Relaxed structures from a DFT study of these cases:
- bis(ethylcyclopentadienyl)ruthenium adsorbed on a full inhibitor layer of FC6H4NH2 (bound by FC6H4NH2 → C6H5NF* + ½ H2; 2.5 per nm²) on bare Ru(0001)
- the reaction Ru(EtCp)2 → C14H17Ru* + H* (by C-H scission; Ru(EtCp)2 = bis(ethylcyclopentadienyl)ruthenium) at a full inhibitor layer of FC6H4NH2 (bound by FC6H4NH2 → C6H5NF* + ½ H2; 2.5 per nm²) on bare Ru(0001)
- the reaction [C6H4FN]H* + Ru(EtCp)2 → [C6H4FN]Ru(EtCp)* + EtCpH (Ru(EtCp)2 = bis(ethylcyclopentadienyl)ruthenium) at a full inhibitor layer of FC6H4NH2 (bound by FC6H4NH2 → C6H5NF* + ½ H2; 2.5 per nm²) on bare Ru(0001)
- bis(ethylcyclopentadienyl)ruthenium adsorbed on a full inhibitor layer of FC6H4NH2 (bound by FC6H4NH2 → C6H5NF* + ½ H2; 2.5 per nm²), less one molecule per cell, on bare Ru(0001)
- the reaction Ru(EtCp)2 → C14H17Ru* + H* (by C-H scission; Ru(EtCp)2 = bis(ethylcyclopentadienyl)ruthenium) at a full inhibitor layer of FC6H4NH2 (bound by FC6H4NH2 → C6H5NF* + ½ H2; 2.5 per nm²), less one molecule per cell, on bare Ru(0001)
- the reaction [C6H4FN]H* + Ru(EtCp)2 → [C6H4FN]Ru(EtCp)* + EtCpH (Ru(EtCp)2 = bis(ethylcyclopentadienyl)ruthenium) at a full inhibitor layer of FC6H4NH2 (bound by FC6H4NH2 → C6H5NF* + ½ H2; 2.5 per nm²), less one molecule per cell, on bare Ru(0001)

They can include metastable forms and reference structures, such as a clean host or a free molecule. Learned potentials proposed many of the starting structures, and made any amorphous part.

A slab (C24F4H20N4Ru100), relaxed in r2SCAN+rVV10 with the first 50 atoms held:
152
Lattice="13.485 0 0 -6.7425 11.6784 0 0 0 27.5" pbc="T T F"
Ru 0 1.557 6
Ru 2.697 1.557 6
Ru 5.394 1.557 6
Ru 8.091 1.557 6
Ru 10.788 1.557 6
Ru -1.349 3.893 6
Ru 1.348 3.893 6
Ru 4.045 3.893 6
Ru 6.742 3.893 6
Ru 9.439 3.893 6
Ru -2.697 6.229 6
Ru 0 6.229 6
Ru 2.697 6.229 6
Ru 5.394 6.229 6
Ru 8.091 6.229 6
Ru -4.046 8.564 6
Ru -1.349 8.564 6
Ru 1.348 8.564 6
Ru 4.045 8.564 6
Ru 6.742 8.564 6
Ru -5.394 10.9 6
Ru -2.697 10.9 6
Ru 0 10.9 6
Ru 2.697 10.9 6
Ru 5.394 10.9 6
Ru 1.348 0.779 8.126
Ru 4.045 0.779 8.126
Ru 6.742 0.779 8.126
Ru 9.439 0.779 8.126
Ru 12.136 0.779 8.126
Ru 0 3.114 8.126
Ru 2.697 3.114 8.126
Ru 5.394 3.114 8.126
Ru 8.091 3.114 8.126
Ru 10.788 3.114 8.126
Ru -1.349 5.45 8.126
Ru 1.348 5.45 8.126
Ru 4.045 5.45 8.126
Ru 6.742 5.45 8.126
Ru 9.439 5.45 8.126
Ru -2.697 7.786 8.126
Ru 0 7.786 8.126
Ru 2.697 7.786 8.126
Ru 5.394 7.786 8.126
Ru 8.091 7.786 8.126
Ru -4.046 10.121 8.126
Ru -1.349 10.121 8.126
Ru 1.348 10.121 8.126
Ru 4.045 10.121 8.126
Ru 6.742 10.121 8.126
Ru 10.783 1.55 10.246
Ru -1.344 3.891 10.24
Ru 9.441 3.889 10.211
Ru -2.689 6.222 10.243
Ru 0.003 6.234 10.248
Ru 2.698 6.228 10.227
Ru 8.089 6.22 10.249
Ru -4.043 8.573 10.237
Ru -1.35 8.563 10.248
Ru 1.353 8.565 10.245
Ru 6.731 8.574 10.244
Ru -5.395 10.914 10.248
Ru -2.693 10.899 10.22
Ru -0.004 1.558 10.255
Ru 2.692 1.559 10.258
Ru 5.395 1.55 10.259
Ru 8.095 1.553 10.256
Ru 1.356 3.896 10.26
Ru 4.039 3.902 10.265
Ru 6.75 3.898 10.269
Ru 5.389 6.241 10.277
Ru 4.051 8.56 10.253
Ru -0.005 10.899 10.266
Ru 2.691 10.905 10.26
Ru 5.402 10.904 10.261
Ru 8.111 7.79 12.246
Ru 9.453 0.741 12.302
Ru 1.286 0.789 12.301
Ru 4.05 0.789 12.313
Ru 12.169 0.771 12.291
Ru -0.004 3.068 12.279
Ru 5.393 3.116 12.284
Ru 8.081 3.11 12.318
Ru 10.822 3.087 12.347
Ru 4.049 5.433 12.332
Ru -1.366 5.469 12.286
Ru 6.753 5.469 12.349
Ru 9.461 5.498 12.305
Ru -2.668 7.779 12.282
Ru -0.006 7.756 12.288
Ru 5.439 7.868 12.349
Ru -4.054 10.108 12.329
Ru 1.384 10.127 12.284
Ru 6.727 10.104 12.345
Ru 4.012 10.168 12.286
Ru 6.767 0.771 12.351
Ru 2.679 3.094 12.353
Ru 1.263 5.445 12.358
Ru 2.69 7.802 12.353
Ru -1.314 10.056 12.357
N 6.285 8.956 14.059
C 10.662 4.747 14.345
C 4.232 0.624 14.435
C 9.452 2.586 14.409
C 10.697 3.304 14.423
C 2.493 4.601 14.436
C 8.171 4.732 14.422
C 3.713 5.389 14.443
C 9.414 5.465 14.432
C 1.155 6.699 14.356
C 3.632 6.827 14.443
C 2.368 7.497 14.417
H 7.073 8.379 14.358
C -2.431 9.427 14.371
C -3.716 10.103 14.398
H 4.743 11.14 14.444
C -3.733 11.545 14.386
C -1.239 11.606 14.444
N 6.646 0.667 14.483
N 2.612 3.245 14.484
C 8.192 3.284 14.454
C 1.215 5.269 14.489
N 7 5.442 14.469
C -1.208 10.161 14.498
H 2.092 0.337 14.74
H 9.483 1.55 14.746
H 1.718 2.829 14.748
H -1.921 5.263 14.682
H 0.239 7.205 14.675
H -2.443 8.383 14.694
H 7.43 0.068 14.751
H 4.196 1.626 14.849
H 6.262 4.818 14.787
H 7.336 2.749 14.855
H 0.364 4.713 14.875
H 9.396 6.464 14.857
H 4.465 7.377 14.857
H -0.318 9.681 14.894
H 4.532 4.93 14.981
F 11.723 2.766 15.174
F 2.252 8.643 15.181
F -4.648 9.49 15.222
C 5.652 9.365 15.253
C 4.838 10.496 15.322
H 6.471 7.72 16.371
C 5.833 8.598 16.414
C 4.191 10.844 16.498
H 10.312 0.05 16.56
C 5.195 8.938 17.598
C 4.375 10.053 17.616
H 5.326 8.351 18.498
F 3.752 10.387 18.763

A slab (C38F4H38N4Ru101), relaxed in r2SCAN+rVV10 with the first 50 atoms held:
185
Lattice="13.485 0 0 -6.7425 11.6784 0 0 0 30" pbc="T T F"
Ru 0 1.557 6
Ru 2.697 1.557 6
Ru 5.394 1.557 6
Ru 8.091 1.557 6
Ru 10.788 1.557 6
Ru -1.349 3.893 6
Ru 1.348 3.893 6
Ru 4.045 3.893 6
Ru 6.742 3.893 6
Ru 9.439 3.893 6
Ru -2.697 6.229 6
Ru 0 6.229 6
Ru 2.697 6.229 6
Ru 5.394 6.229 6
Ru 8.091 6.229 6
Ru -4.046 8.564 6
Ru -1.349 8.564 6
Ru 1.348 8.564 6
Ru 4.045 8.564 6
Ru 6.742 8.564 6
Ru -5.394 10.9 6
Ru -2.697 10.9 6
Ru 0 10.9 6
Ru 2.697 10.9 6
Ru 5.394 10.9 6
Ru 1.348 0.779 8.126
Ru 4.045 0.779 8.126
Ru 6.742 0.779 8.126
Ru 9.439 0.779 8.126
Ru 12.136 0.779 8.126
Ru 0 3.114 8.126
Ru 2.697 3.114 8.126
Ru 5.394 3.114 8.126
Ru 8.091 3.114 8.126
Ru 10.788 3.114 8.126
Ru -1.349 5.45 8.126
Ru 1.348 5.45 8.126
Ru 4.045 5.45 8.126
Ru 6.742 5.45 8.126
Ru 9.439 5.45 8.126
Ru -2.697 7.786 8.126
Ru 0 7.786 8.126
Ru 2.697 7.786 8.126
Ru 5.394 7.786 8.126
Ru 8.091 7.786 8.126
Ru -4.046 10.121 8.126
Ru -1.349 10.121 8.126
Ru 1.348 10.121 8.126
Ru 4.045 10.121 8.126
Ru 6.742 10.121 8.126
Ru 10.787 1.556 10.247
Ru -1.331 3.901 10.223
Ru 1.356 3.9 10.249
Ru 4.043 3.9 10.247
Ru 9.439 3.889 10.213
Ru -2.685 6.225 10.245
Ru 8.089 6.221 10.242
Ru -4.041 8.575 10.24
Ru 1.347 8.571 10.228
Ru 6.734 8.577 10.24
Ru -5.397 10.92 10.247
Ru -2.695 10.904 10.22
Ru -0.008 1.563 10.264
Ru 2.687 1.563 10.267
Ru 5.396 1.555 10.258
Ru 8.093 1.555 10.259
Ru 6.743 3.897 10.257
Ru 0.009 6.232 10.259
Ru 2.698 6.23 10.252
Ru 5.384 6.236 10.271
Ru -1.352 8.564 10.259
Ru 4.042 8.56 10.252
Ru -0.012 10.904 10.266
Ru 2.683 10.911 10.261
Ru 5.403 10.911 10.261
Ru 8.121 7.788 12.247
Ru 1.291 0.805 12.312
Ru 4.043 0.812 12.319
Ru 9.437 0.756 12.297
Ru 12.162 0.783 12.297
Ru 0.023 3.083 12.285
Ru 2.683 3.124 12.314
Ru 5.374 3.132 12.281
Ru 10.821 3.114 12.33
Ru -1.346 5.463 12.288
Ru 6.761 5.489 12.322
Ru 9.46 5.486 12.279
Ru -2.665 7.767 12.291
Ru 0.002 7.755 12.284
Ru 2.697 7.802 12.342
Ru 5.427 7.86 12.328
Ru -4.06 10.113 12.321
Ru 1.376 10.114 12.283
Ru 6.724 10.099 12.341
Ru 4.004 10.158 12.283
Ru 6.754 0.772 12.351
Ru 8.079 3.096 12.358
Ru 1.285 5.436 12.409
Ru 4.055 5.439 12.411
Ru -1.32 10.064 12.36
N 6.213 8.957 14.055
H 4.425 10.995 14.281
C -3.763 11.57 14.349
C 4.201 0.653 14.438
C 9.105 2.502 14.387
C 10.45 3.038 14.383
C 10.636 4.463 14.371
C 8.156 4.801 14.402
C 9.49 5.354 14.408
N 7.087 5.661 14.414
C 3.877 6.325 14.424
C 1.39 6.51 14.353
C 2.69 7.189 14.364
H 6.985 8.367 14.37
C -2.461 9.448 14.363
C -3.744 10.125 14.372
C -1.27 11.63 14.448
N 6.622 0.679 14.494
C 7.971 3.367 14.484
C 3.778 4.896 14.548
C -1.242 10.184 14.499
C 1.281 5.096 14.574
H 0.539 7.14 14.635
H 2.065 0.383 14.679
H 9.007 1.473 14.726
H -1.898 4.842 14.741
H -2.473 8.405 14.687
H 7.39 0.056 14.751
H 6.278 5.175 14.795
H 4.778 6.819 14.778
H 4.159 1.63 14.913
H 7.04 2.961 14.866
H 9.608 6.338 14.851
H -0.355 9.703 14.902
C 2.479 4.328 14.959
H 4.622 4.357 14.977
H 0.352 4.702 14.978
F 11.362 2.282 15.094
C 5.608 9.446 15.23
F -4.683 9.509 15.2
C 4.665 10.474 15.22
F 2.72 8.221 15.311
H -0.277 1.183 15.656
N 2.405 3.365 15.814
H 10.1 0.063 16.375
C 4.076 10.931 16.386
H 5.664 5.84 16.509
H 6.717 8.111 16.494
C 5.971 8.899 16.467
H -5.187 11.126 16.565
C 0.124 1.158 16.658
H -1.338 3.611 16.823
C 1.099 0.243 17.13
Ru 1.836 2.418 17.269
H 7.252 4.019 17.301
H 7.915 5.643 17.447
H 5.111 2.674 17.53
C 5.756 5.582 17.568
C 5.403 9.355 17.648
C 4.457 10.362 17.586
C -0.24 2.045 17.741
H 11.188 2.497 17.758
C -1.349 3.051 17.759
C 7.133 4.976 17.815
H 2.962 6.144 17.938
C 4.598 4.737 17.995
C 3.322 5.142 18.143
H 5.679 6.543 18.084
C 4.712 3.277 18.356
C 1.375 0.548 18.484
C 2.484 4.053 18.645
H 5.692 8.95 18.609
F 3.913 10.824 18.733
C 3.305 2.897 18.774
C 0.549 1.636 18.867
C -1.328 4.017 18.934
H -0.433 4.639 18.914
H -2.195 4.678 18.892
H 7.309 4.804 18.879
H 2.1 0.046 19.106
H 5.406 3.125 19.193
H 1.629 4.261 19.275
H 3.191 2.191 19.587
H 0.54 2.11 19.837
H -1.363 3.494 19.892

A slab (C31F4H28N4Ru101), relaxed in r2SCAN+rVV10 with the first 50 atoms held:
168
Lattice="13.485 0 0 -6.7425 11.6784 0 0 0 30" pbc="T T F"
Ru 0 1.557 6
Ru 2.697 1.557 6
Ru 5.394 1.557 6
Ru 8.091 1.557 6
Ru 10.788 1.557 6
Ru -1.349 3.893 6
Ru 1.348 3.893 6
Ru 4.045 3.893 6
Ru 6.742 3.893 6
Ru 9.439 3.893 6
Ru -2.697 6.229 6
Ru 0 6.229 6
Ru 2.697 6.229 6
Ru 5.394 6.229 6
Ru 8.091 6.229 6
Ru -4.046 8.564 6
Ru -1.349 8.564 6
Ru 1.348 8.564 6
Ru 4.045 8.564 6
Ru 6.742 8.564 6
Ru -5.394 10.9 6
Ru -2.697 10.9 6
Ru 0 10.9 6
Ru 2.697 10.9 6
Ru 5.394 10.9 6
Ru 1.348 0.779 8.126
Ru 4.045 0.779 8.126
Ru 6.742 0.779 8.126
Ru 9.439 0.779 8.126
Ru 12.136 0.779 8.126
Ru 0 3.114 8.126
Ru 2.697 3.114 8.126
Ru 5.394 3.114 8.126
Ru 8.091 3.114 8.126
Ru 10.788 3.114 8.126
Ru -1.349 5.45 8.126
Ru 1.348 5.45 8.126
Ru 4.045 5.45 8.126
Ru 6.742 5.45 8.126
Ru 9.439 5.45 8.126
Ru -2.697 7.786 8.126
Ru 0 7.786 8.126
Ru 2.697 7.786 8.126
Ru 5.394 7.786 8.126
Ru 8.091 7.786 8.126
Ru -4.046 10.121 8.126
Ru -1.349 10.121 8.126
Ru 1.348 10.121 8.126
Ru 4.045 10.121 8.126
Ru 6.742 10.121 8.126
Ru 5.399 1.554 10.248
Ru -1.342 3.884 10.244
Ru 1.363 3.859 10.202
Ru 9.441 3.891 10.242
Ru -2.7 6.224 10.25
Ru -0.017 6.244 10.203
Ru 2.726 6.239 10.216
Ru 8.086 6.217 10.246
Ru -4.041 8.563 10.229
Ru -1.343 8.556 10.232
Ru 1.357 8.574 10.232
Ru 6.737 8.578 10.247
Ru -5.395 10.907 10.235
Ru -2.694 10.897 10.218
Ru 2.682 1.538 10.267
Ru 0.01 1.566 10.292
Ru 8.091 1.559 10.262
Ru 10.793 1.556 10.254
Ru 4.047 3.895 10.276
Ru 6.746 3.903 10.252
Ru 5.381 6.241 10.252
Ru 4.055 8.572 10.254
Ru -0.001 10.898 10.263
Ru 2.694 10.906 10.265
Ru 5.408 10.917 10.277
Ru 1.329 5.435 12.185
Ru 8.126 7.787 12.24
Ru 4.065 0.767 12.297
Ru 6.747 0.769 12.344
Ru 9.442 0.759 12.294
Ru 12.174 0.812 12.341
Ru 5.36 3.119 12.283
Ru 10.793 3.108 12.327
Ru -1.348 5.47 12.265
Ru 6.686 5.489 12.331
Ru 0.045 7.741 12.309
Ru -2.678 7.791 12.275
Ru 5.419 7.861 12.327
Ru -4.035 10.104 12.345
Ru 1.386 10.131 12.284
Ru 4.02 10.175 12.292
Ru 1.285 0.76 12.373
Ru 2.746 3.047 12.404
Ru 0.013 3.092 12.38
Ru 8.067 3.086 12.368
Ru 3.994 5.433 12.363
Ru 9.475 5.494 12.373
Ru 2.725 7.812 12.389
Ru -1.301 10.027 12.353
Ru 6.732 10.094 12.356
N 1.506 3.704 13.858
N 6.249 8.904 14.053
C 1.707 5.042 14.225
C 0.544 5.868 14.271
H 7.006 8.286 14.346
C 4.166 0.402 14.389
C 8.955 2.698 14.39
C 10.248 3.375 14.354
C 10.234 4.837 14.405
C 3.079 5.571 14.372
C 0.608 7.31 14.397
C -2.207 9.205 14.354
C -3.544 9.761 14.386
H 4.556 10.981 14.4
C -3.706 11.167 14.372
C -1.247 11.513 14.424
N 6.578 0.662 14.47
C 7.738 3.426 14.489
C 7.754 4.876 14.453
H -0.393 5.356 14.491
N 6.627 5.626 14.491
C 9.022 5.575 14.486
C 3.138 7.031 14.502
C 1.971 7.831 14.459
C -1.08 10.084 14.483
H 8.984 1.668 14.74
H 5.823 5.038 14.708
H -2.103 8.167 14.677
H -4.66 11.545 14.704
H 7.395 0.119 14.754
Ru 0.937 2.095 14.759
H 6.845 2.916 14.837
H -2.352 5.304 14.79
H -0.131 9.718 14.848
H 4.034 1.369 14.863
H 9.015 6.585 14.885
H 3.724 5.002 15.045
H 4.021 7.465 14.955
H -0.089 7.764 15.1
F -4.453 9.023 15.142
F 2.035 9.068 15.071
C 5.598 9.286 15.24
F 11.111 2.83 15.299
C 4.705 10.356 15.289
H -6.226 11.169 16.206
H -1.075 4.428 16.314
C 0.665 0.546 16.386
H 12.075 1.332 16.38
H 6.528 7.724 16.387
C 5.842 8.565 16.42
C -0.358 1.53 16.457
C 4.048 10.69 16.463
H 3.346 11.516 16.499
H 2.878 0.745 16.582
C 1.905 1.207 16.568
C 1.646 2.592 16.78
C 0.236 2.804 16.758
H 1.179 5.47 16.873
H 2.397 3.347 16.961
C -0.467 4.07 17.144
C 0.462 5.171 17.64
C 5.203 8.9 17.604
C 4.309 9.957 17.604
H -1.188 3.818 17.931
H -0.112 6.057 17.917
H 1.024 4.85 18.518
H 5.388 8.351 18.519
F 3.684 10.285 18.753

A slab (C32F3H33N3Ru101), relaxed in r2SCAN+rVV10 with the first 50 atoms held:
172
Lattice="13.485 0 0 -6.7425 11.6784 0 0 0 27.5" pbc="T T F"
Ru 0 1.557 6
Ru 2.697 1.557 6
Ru 5.394 1.557 6
Ru 8.091 1.557 6
Ru 10.788 1.557 6
Ru -1.349 3.893 6
Ru 1.348 3.893 6
Ru 4.045 3.893 6
Ru 6.742 3.893 6
Ru 9.439 3.893 6
Ru -2.697 6.229 6
Ru 0 6.229 6
Ru 2.697 6.229 6
Ru 5.394 6.229 6
Ru 8.091 6.229 6
Ru -4.046 8.564 6
Ru -1.349 8.564 6
Ru 1.348 8.564 6
Ru 4.045 8.564 6
Ru 6.742 8.564 6
Ru -5.394 10.9 6
Ru -2.697 10.9 6
Ru 0 10.9 6
Ru 2.697 10.9 6
Ru 5.394 10.9 6
Ru 1.348 0.779 8.126
Ru 4.045 0.779 8.126
Ru 6.742 0.779 8.126
Ru 9.439 0.779 8.126
Ru 12.136 0.779 8.126
Ru 0 3.114 8.126
Ru 2.697 3.114 8.126
Ru 5.394 3.114 8.126
Ru 8.091 3.114 8.126
Ru 10.788 3.114 8.126
Ru -1.349 5.45 8.126
Ru 1.348 5.45 8.126
Ru 4.045 5.45 8.126
Ru 6.742 5.45 8.126
Ru 9.439 5.45 8.126
Ru -2.697 7.786 8.126
Ru 0 7.786 8.126
Ru 2.697 7.786 8.126
Ru 5.394 7.786 8.126
Ru 8.091 7.786 8.126
Ru -4.046 10.121 8.126
Ru -1.349 10.121 8.126
Ru 1.348 10.121 8.126
Ru 4.045 10.121 8.126
Ru 6.742 10.121 8.126
Ru 10.788 1.547 10.242
Ru -1.345 3.887 10.237
Ru 9.445 3.893 10.221
Ru -2.693 6.221 10.245
Ru 0.002 6.236 10.247
Ru 2.696 6.229 10.22
Ru -4.051 8.561 10.243
Ru -1.352 8.564 10.246
Ru 1.352 8.568 10.243
Ru -5.398 10.905 10.246
Ru -2.696 10.898 10.217
Ru 5.396 1.547 10.257
Ru 8.097 1.549 10.252
Ru -0.008 1.559 10.259
Ru 2.69 1.559 10.256
Ru 1.353 3.894 10.268
Ru 4.039 3.897 10.256
Ru 6.753 3.902 10.261
Ru 5.396 6.235 10.257
Ru 8.091 6.227 10.256
Ru 4.056 8.562 10.251
Ru 6.743 8.568 10.262
Ru -0.001 10.898 10.268
Ru 2.701 10.895 10.259
Ru 5.398 10.897 10.267
Ru 9.472 0.734 12.296
Ru 12.159 0.75 12.299
Ru 1.294 0.792 12.302
Ru 4.045 0.792 12.307
Ru 6.77 0.776 12.35
Ru -0.009 3.072 12.287
Ru 5.403 3.11 12.277
Ru 8.105 3.099 12.297
Ru 1.271 5.447 12.341
Ru 4.051 5.438 12.306
Ru -1.372 5.469 12.279
Ru 9.47 5.506 12.347
Ru -2.669 7.786 12.281
Ru -0.009 7.766 12.292
Ru 5.428 7.827 12.307
Ru 8.052 7.808 12.291
Ru -4.072 10.103 12.33
Ru -1.314 10.064 12.348
Ru 1.392 10.126 12.288
Ru 4.065 10.146 12.306
Ru 6.717 10.118 12.304
Ru 2.685 3.106 12.358
Ru 10.807 3.081 12.383
Ru 6.739 5.453 12.361
Ru 2.707 7.811 12.363
C 4.198 0.654 14.427
C 8.395 3.196 14.437
C 10.854 3.601 14.444
C 8.159 4.624 14.426
C 2.55 4.699 14.428
C -2.876 5.029 14.376
C 3.758 5.507 14.419
C 1.172 6.772 14.368
C 3.648 6.955 14.409
C 2.367 7.587 14.425
C -2.5 9.456 14.378
C -3.774 10.146 14.396
C -3.775 11.588 14.365
C -1.28 11.626 14.435
N 6.606 0.689 14.47
C 9.76 2.694 14.465
N 2.679 3.339 14.478
N 6.896 5.149 14.455
C 1.259 5.342 14.482
C 9.271 5.544 14.468
C -1.264 10.18 14.489
H 2.053 0.395 14.702
H 6.251 4.389 14.679
H -2.058 5.666 14.717
H 0.25 7.258 14.699
H -2.522 8.416 14.711
H 7.398 0.116 14.763
H 4.172 1.661 14.831
H 1.795 2.924 14.781
H 4.49 7.527 14.792
H 9.941 1.697 14.857
H 7.618 2.561 14.854
H 0.417 4.775 14.868
H 9.084 6.535 14.869
H -0.383 9.692 14.897
H -0.302 0.968 15.045
H 4.601 5.093 14.955
F -1.478 3.257 15.129
F 2.231 8.749 15.158
F -4.747 9.549 15.177
H 4.218 10.354 15.154
H 5.974 8.757 15.94
C 4.004 11.115 15.893
H 6.791 11.14 15.862
C 13.135 0.468 16.028
H 7.351 7.679 16.157
H 1.824 10.813 16.321
C 11.7 0.362 16.43
C 2.731 11.369 16.498
C 6.442 8.049 16.63
H 1.568 1.217 16.736
H 5.775 7.194 16.753
C 0.514 1.228 17.026
H 0.203 2.273 17.101
C 9.632 0.777 17.414
C 11 1.188 17.372
H 7.43 9.556 17.814
H 11.432 1.991 17.948
H 3.87 7.893 17.94
H 0.435 0.783 18.021
H 8.856 1.211 18.025
C 6.74 8.719 17.963
Ru 4.152 10.789 18.034
H 7.263 8.008 18.615
C 4.194 8.687 18.596
C 5.525 9.213 18.685
C 3.361 9.398 19.513
H 2.307 9.23 19.674
C 5.497 10.255 19.666
H 6.347 10.846 19.973
C 4.168 10.37 20.177
H 3.834 11.066 20.93

A slab (C32F3H33N3Ru101), relaxed in r2SCAN+rVV10 with the first 50 atoms held:
172
Lattice="13.485 0 0 -6.7425 11.6784 0 0 0 27.5" pbc="T T F"
Ru 0 1.557 6
Ru 2.697 1.557 6
Ru 5.394 1.557 6
Ru 8.091 1.557 6
Ru 10.788 1.557 6
Ru -1.349 3.893 6
Ru 1.348 3.893 6
Ru 4.045 3.893 6
Ru 6.742 3.893 6
Ru 9.439 3.893 6
Ru -2.697 6.229 6
Ru 0 6.229 6
Ru 2.697 6.229 6
Ru 5.394 6.229 6
Ru 8.091 6.229 6
Ru -4.046 8.564 6
Ru -1.349 8.564 6
Ru 1.348 8.564 6
Ru 4.045 8.564 6
Ru 6.742 8.564 6
Ru -5.394 10.9 6
Ru -2.697 10.9 6
Ru 0 10.9 6
Ru 2.697 10.9 6
Ru 5.394 10.9 6
Ru 1.348 0.779 8.126
Ru 4.045 0.779 8.126
Ru 6.742 0.779 8.126
Ru 9.439 0.779 8.126
Ru 12.136 0.779 8.126
Ru 0 3.114 8.126
Ru 2.697 3.114 8.126
Ru 5.394 3.114 8.126
Ru 8.091 3.114 8.126
Ru 10.788 3.114 8.126
Ru -1.349 5.45 8.126
Ru 1.348 5.45 8.126
Ru 4.045 5.45 8.126
Ru 6.742 5.45 8.126
Ru 9.439 5.45 8.126
Ru -2.697 7.786 8.126
Ru 0 7.786 8.126
Ru 2.697 7.786 8.126
Ru 5.394 7.786 8.126
Ru 8.091 7.786 8.126
Ru -4.046 10.121 8.126
Ru -1.349 10.121 8.126
Ru 1.348 10.121 8.126
Ru 4.045 10.121 8.126
Ru 6.742 10.121 8.126
Ru 10.788 1.547 10.242
Ru -1.344 3.887 10.237
Ru 9.445 3.893 10.221
Ru -2.693 6.221 10.246
Ru 0.001 6.235 10.247
Ru 2.696 6.229 10.22
Ru -4.051 8.561 10.244
Ru -1.353 8.564 10.246
Ru 1.352 8.567 10.244
Ru -5.398 10.905 10.247
Ru -2.697 10.897 10.217
Ru 5.396 1.548 10.257
Ru 8.097 1.549 10.253
Ru -0.008 1.558 10.259
Ru 2.69 1.559 10.256
Ru 1.353 3.894 10.268
Ru 4.039 3.897 10.258
Ru 6.753 3.902 10.261
Ru 5.397 6.235 10.258
Ru 8.091 6.227 10.256
Ru 4.056 8.562 10.251
Ru 6.743 8.568 10.262
Ru -0.001 10.899 10.267
Ru 2.701 10.895 10.259
Ru 5.398 10.897 10.267
Ru 9.472 0.733 12.297
Ru 12.159 0.749 12.299
Ru 1.293 0.791 12.302
Ru 4.046 0.792 12.304
Ru -0.009 3.072 12.286
Ru 5.403 3.109 12.278
Ru 8.105 3.099 12.297
Ru 1.271 5.447 12.341
Ru 4.053 5.437 12.31
Ru -1.372 5.47 12.281
Ru 9.469 5.506 12.345
Ru -2.668 7.786 12.283
Ru -0.01 7.766 12.292
Ru 5.429 7.826 12.307
Ru 8.051 7.808 12.291
Ru -4.073 10.103 12.334
Ru -1.313 10.066 12.345
Ru 1.393 10.127 12.287
Ru 4.065 10.145 12.306
Ru 6.715 10.117 12.304
Ru 6.768 0.776 12.35
Ru 2.683 3.104 12.358
Ru 10.807 3.081 12.381
Ru 6.74 5.453 12.361
Ru 2.705 7.812 12.357
C 4.186 0.645 14.425
C 8.394 3.198 14.437
C 10.854 3.596 14.443
C 8.161 4.626 14.426
C 2.543 4.687 14.429
C -2.872 5.024 14.375
C 3.761 5.481 14.422
C 1.191 6.776 14.365
C 3.669 6.928 14.405
C 2.395 7.578 14.42
C -2.502 9.447 14.381
C -3.778 10.132 14.402
C -3.785 11.572 14.367
C -1.289 11.622 14.433
N 6.595 0.689 14.47
C 9.757 2.691 14.462
N 2.659 3.327 14.48
N 6.9 5.155 14.457
C 1.259 5.345 14.481
C 9.277 5.543 14.466
C -1.268 10.176 14.487
H 2.042 0.377 14.704
H 6.254 4.397 14.682
H -2.052 5.659 14.716
H 0.274 7.274 14.693
H -2.519 8.407 14.714
H 7.388 0.118 14.765
H 4.155 1.65 14.831
H 1.771 2.919 14.776
H 4.52 7.491 14.782
H 9.936 1.694 14.853
H 7.616 2.564 14.856
H 0.41 4.789 14.868
H 9.092 6.535 14.867
H -0.385 9.69 14.894
H -0.292 0.96 15.04
H 4.596 5.056 14.96
F -1.478 3.249 15.126
F 2.275 8.736 15.163
F -4.75 9.529 15.177
H 4.235 10.341 15.173
C 4.014 11.114 15.897
H 6.8 11.144 15.879
C 13.142 0.474 16.03
H 5.962 8.744 15.957
H 7.339 7.668 16.184
H 1.835 10.802 16.325
C 11.705 0.371 16.428
C 2.738 11.369 16.495
H 1.57 1.239 16.733
C 6.434 8.047 16.656
H 5.766 7.195 16.798
C 0.516 1.25 17.02
H 0.2 2.294 17.081
C 9.632 0.787 17.4
C 10.999 1.204 17.358
H 7.429 9.574 17.808
H 11.427 2.01 17.933
H 0.437 0.817 18.02
H 8.853 1.22 18.01
H 3.864 7.924 17.983
C 6.741 8.739 17.976
Ru 4.158 10.812 18.039
H 7.271 8.039 18.635
C 4.198 8.721 18.631
C 5.531 9.244 18.701
C 3.374 9.449 19.544
H 2.318 9.293 19.709
C 5.513 10.303 19.666
H 6.366 10.904 19.948
C 4.189 10.43 20.186
H 3.861 11.147 20.923
